First-principles data

Formula, Symmetry, Theory, Result
intermetallic ScNbCoRu, F-43m, r²SCAN + spin-orbit coupling, mL(Sc) with spins along the a direction -0.005 μB; mL(Co) with spins along the a direction 0.047 μB
C2H6OS, P2_1/c, r²SCAN+rVV10, computed band-gap energy 4.5 eV